Computed values

Q: What does DD-r2SCAN give for Br at the O position (Br_O) in corundum (alumina) (net magnetization 0 μB (q = +1), 1 μB (q = 0)) (remark: one charge is never the lowest (negative U); from an extrapolated curve; such values missed their lab check)?
A: The E_rel (q = 0, from the q = +1 geometry) is 2.93 eV.

Task: estimate the PBEsol result for a N–Nb defect pair (N_Se–Nb_W) in 2H-tungsten diselenide (2H phase, experimental lattice parameters, 0 charge state, Cs symmetry).
Answer: interatomic distance d_N–W from the defect N, averaged over 2 adjacent W atoms 1.985 Å